The (01-12) surface of ScTi6Ru7 in R-3 was studied in DFT-r2SCAN, where its surface energy γ equals 2.91 J/m^2.

A (21̄0) slab of triclinic Zn₈Ga₄TaSb₃N₁₆ in #1 was studied in DFT-r2SCAN (remark: may be polar), where its surface energy γ equals 1.39 J/m^2.

Within r²SCAN+rVV10, a (101̄1) slab of hexagonal LiMgSb in #186 is found to have a surface energy γ of 0.64 J/m^2.

Within DFT-r2SCAN, the (001) surface of Hf2N2Po in Immm is found to have a surface energy γ of 0.42 J/m^2.

A (100) slab of orthorhombic Sr₂MgHfO₅ in #46 was studied in DFT-r2SCAN, where its surface energy γ equals 1.04 J/m^2.

Within r²SCAN+rVV10, the (0001) surface of Cs3C14 in R-3 (another cut) (remark: perhaps lowered by a distortion) is found to have a surface energy γ of 0.24 J/m^2.

A (101̄2) slab of hexagonal Y₂Mg₂Si₂Te in #194 was studied in r²SCAN+rVV10, where its surface energy γ equals 1.09 J/m^2.

Within r²SCAN+U, the (001) surface of KCu3O4 in P4/mmm is found to have a surface energy γ of 0.29 J/m^2.

Within DFT-r2SCAN, a (100) slab of orthorhombic RbScO₂ in #33 (remark: perhaps lowered by a distortion) is found to have a surface energy γ of 0.76 J/m^2.

A (111) slab of tetragonal NiPtGe in #129 (no spin) was studied in DFT-r2SCAN, where its surface energy γ equals 1.29 J/m^2.

The (110) surface of HfCoAs in F-43m (no spin) was studied in DFT-r2SCAN, where its surface energy γ equals 2.09 J/m^2.

A (101) slab of triclinic ZnIn₁₆Al₁₄SiP₃₂ in #1 was studied in r²SCAN+rVV10, where its surface energy γ equals 1.00 J/m^2.

A (0001) slab of hexagonal YPd₂Ga in #194 was studied in DFT-PBEsol, where its surface energy γ equals 1.43 J/m^2.

Within r²SCAN+rVV10, a (223̄) slab of monoclinic CaAg₂SnO₄ in #15 is found to have a surface energy γ of 1.07 J/m^2.

Within DFT-r2SCAN, the (013) surface of HfTi4N6 in Cmcm is found to have a surface energy γ of 2.06 J/m^2.

Within DFT-r2SCAN, a (100) slab of cubic PaAl₃ in #221 is found to have a surface energy γ of 1.58 J/m^2.

A (133̄) slab of monoclinic PbCdI₄ in #14 was studied in r²SCAN+rVV10 (remark: perhaps lowered by a distortion), where its surface energy γ equals 0.18 J/m^2.

Within DFT-r2SCAN, a (001) slab of orthorhombic LaAlO₃ in #74 is found to have a surface energy γ of 1.67 J/m^2.

A (0001) slab of trigonal Bi₃Al₃Mo₂Se₁₃ in #149 was studied in r²SCAN+rVV10, where its surface energy γ equals 0.12 J/m^2.

A (111̄) slab of triclinic Rb₄Ag₂H₃I₄F₅ in #1 was studied in r²SCAN+rVV10, where its surface energy γ equals 0.26 J/m^2.

Within DFT-r2SCAN, a (011̄3) slab of trigonal SrZr₂N₃ in #164 is found to have a surface energy γ of 1.23 J/m^2.

A (0001) slab of hexagonal In₂Mo₂N₃ in #187 was studied in r²SCAN+rVV10, where its surface energy γ equals 0.57 J/m^2.

Within DFT-r2SCAN, a (101̄2) slab of hexagonal ZrAuZn in #194 is found to have a surface energy γ of 1.50 J/m^2.

A (021) slab of orthorhombic LaPtGa₂ in #63 was studied in DFT-r2SCAN, where its surface energy γ equals 1.14 J/m^2.

A (010) slab of monoclinic Cs₈Mg₃Cd₉Te₄S₁₂ in #7 was studied in r²SCAN+rVV10, where its surface energy γ equals 0.49 J/m^2.

Within DFT-r2SCAN, a (110) slab of tetragonal Ti₂RuPd₂ in #139 is found to have a surface energy γ of 1.95 J/m^2.

Within DFT-r2SCAN, a (101̄) slab of monoclinic Na₃Sr₂TaO₆ in #12 is found to have a surface energy γ of 0.68 J/m^2.

A (21̄1̄1) slab of trigonal Fe₁₂CN₂ in #149 was studied in DFT-r2SCAN, where its surface energy γ equals 1.96 J/m^2.

Within DFT-r2SCAN, a (100) slab of orthorhombic ScMo₂N₄ in #58 is found to have a surface energy γ of 1.79 J/m^2.

A (110) slab of tetragonal Li₂TiN₂ in #142 was studied in DFT-r2SCAN, where its surface energy γ equals 1.15 J/m^2.

Within DFT-r2SCAN, the (110) surface of monazite-type BiPO4 in P21/c is found to have a surface energy γ of 0.46 J/m^2.

Within DFT-r2SCAN, a (101) slab of tetragonal Ni₂Pd₄Cu₃In₃ in #139 (no spin) is found to have a surface energy γ of 1.52 J/m^2.